Calculated properties

an O vacancy with added H near the interface of amorphous Al2O3 on amorphous SiO2, 2.1 Å into the amorphous Al2O3 from interface 1 by HSE06 (remark: one site in one model; an unsure charge correction; a lower structure may be missing; not checked against measurements) → passivation reaction energy (negative if exothermic) exchanging atoms with H2 molecules (Fermi level at mid-gap of amorphous Al2O3) 0.16 eV
amorphous phase of In-Ga-Zn-O with 4:1:1 cation stoichiometry, In atom (bonded to 4 O and 1 H; to 5 O without the defect; 1.87 Å from the defect) at an O vacancy holding one H (charge -1; as H on metal; the missing O was bonded to 2 In, 1 Ga and 1 Zn; nearest metals In at 1.7 Å, Ga at 1.8 Å, Zn at 2.3 Å, In at 2.5 Å and Zn at 3.8 Å) by LAK on r2SCAN geometries (remark: such values missed their lab check, which had only other elements; a learned potential made the glass; metals trap two of the electrons, and in HSE06 such forms are almost never as stable as charge +1) → quadrupole coupling C_Q of ¹¹⁵In 295 MHz
OH-terminated m-HfO2(-111) (terminal OH: 2.3 nm⁻², bridging OH: 2.3 nm⁻²), O atom (in H3OSi; bonded to H and Si, and to Hf of the surface) of the adsorbed product of the step O-SiH2(NHtBu)* + H2O → O-SiH2(OH)* + tBuNH2 (earlier: SiH2(NHtBu)2 binds at O-H and loses NHtBu as tBuNH2), 0.76 nm⁻² coverage by r2SCAN ΔSCF on r2SCAN+rVV10 geometries (remark: its lab check passed, but had no case like this; the product may have lower forms) → core-level O 1s binding energy (from the vacuum level of the adsorbate-free surface, calibrated to one measured line) 537.93 eV, core-level O 1s binding-energy shift (relative to the substrate's own line) 2.73 eV, initial-state part of the O 1s shift (relative to the substrate's own line) 1.21 eV, final-state (screening) part of the O 1s shift (relative to the substrate's own line) 1.52 eV
otherwise H-covered InN(000-1), reaction CH3* + H* → CH4(g) (recombinative desorption) at two neighbouring top atoms (N-CH3 and N-H), H on three top atoms in four, 1.30 nm² cell by r2SCAN+rVV10 (remark: its electronic state is in doubt; the saddle covers only part of the step) → Bader charge of the reacting H atom at the transition state 0.26 e, Bader charge of the reacting C atom at the transition state -0.13 e
heavily Te-doped diamond (Fd-3m, doping concentration 1.4 × 10²¹ cm⁻³, 0.781% of C lattice sites), periodic doping, neutral charge state, lattice vectors held at pristine r2SCAN values, 3m symmetry at the dopant, SOC off by HSE06 on r2SCAN geometries (remark: not checked against measurements; another form is close in energy, and other methods may prefer it) → calculated mean energy of the Te p level in the gap (above the valence band edge) 4.16 eV, calculated bottom of the Te p level in the gap (above the valence band edge) 4.12 eV, calculated top of the Te p level in the gap (above the valence band edge) 4.20 eV, filling of the Te p level in the gap 100 %, share on Te of the Te p level in the gap 37 %
S in place of Si at the MoSi2(110) (tetragonal) / TiN(111) (N-terminated) coincidence interface, areal solute density 1/0.71 nm⁻², commensurate 4:9 surface cells, θ = 0.1°, ε(TiN) = 0.9%, 0.6% by PBEsol (remark: not checked against measurements; an idealized interface, with no sites tried inside the TiN) → segregation energy from a substitutional site in bulk MoSi2 (negative if bound) (most stable site) -1.42 eV
amorphous phase of In-Ga-Zn-O with 3:2:1 cation stoichiometry, In atom (bonded to 6 O; 3.96 Å from the defect) at an O vacancy with two H 2.1 and 4.1 Å away (charge +2; as one H on metal and a hydroxyl; the missing O was bonded to 1 In and 2 Ga; the metals nearest to the vacant site are Ga at 2.4 Å, In at 2.5 Å, Ga at 2.6 Å, In at 3.2 Å and In at 3.3 Å) by r2SCAN (remark: not checked against measurements; a learned potential made the glass; without the cell's charged background, about 0.2 eV higher per unit of positive charge; with the core hole its sign may differ) → initial-state In 1s binding-energy shift (relative to its element's mean in the defect-free film) -0.30 eV, initial-state In 1s binding-energy shift (relative to the same atom without the defect) -0.01 eV
Ag [Fm-3m], dissolved La by RPBE on r2SCAN geometries (remark: the same calculation in r2SCAN missed its lab check on differences between solutes) → equilibrium activation energy of diffusion by vacancies, from its most stable site 0.81 eV
metathesis reaction W(CH3)F5 + Al(CH3)3 → W(CH3)2F4 + Al(CH3)2F in the gas phase by PW6B95-D3(BJ)//ωB97X-D3(BJ) (ωB97X-V for some structures) (remark: not checked against measurements) → transition-state enthalpy at 298 K (relative to the separated reactants, singlet path, step 2 of 2) -97.5 kJ/mol
fivefold site of CrF3(01-12), reaction CrCl2* + F* + SiCl4(g) → CrCl3* + SiFCl3(g) at a top Cr atom (originally bonded to 5 F), 1.27 nm² surface cell by RPBE//r2SCAN+rVV10 (remark: not checked against measurements; a state may be metastable) → reaction energy of the ligand's uptake 0.56 eV
hydroxylated anatase TiO2 (001) facet with 4.7 singly coordinated OH groups per nm², Zr atom (in C6H18N3Zr; bonded to 3 N, and to 3 O of the surface) of the adsorbed product of the step O-H* + Zr(NMe2)4 → O-Zr(NMe2)3* + HNMe2, 0.78 nm⁻² coverage by PBEsol ΔSCF on r2SCAN+rVV10 geometries (remark: its lab check passed, but had no case like this; the real surface's full reconstruction is left out; its calibration, in a metal, may not carry over; the product may have lower forms; less sure for a transition metal in a compound) → core-level Zr 3d5/2 binding energy (from the vacuum level of the adsorbate-free surface, calibrated to one measured line) 186.27 eV
bilayer of H-WSeTe (Se-W-Te from the bottom) on H-WSeTe (Te-W-Se from the bottom) in AbA AbA stacking, stacking listed bottom to top, anions in uppercase by rev-vdW-DF2 (remark: not checked against measurements; sensitive to the choice of valence shells) → energy relative to AbA BcB stacking 86.85 meV per unit cell, interlayer spacing between the facing atomic planes 3.771 Å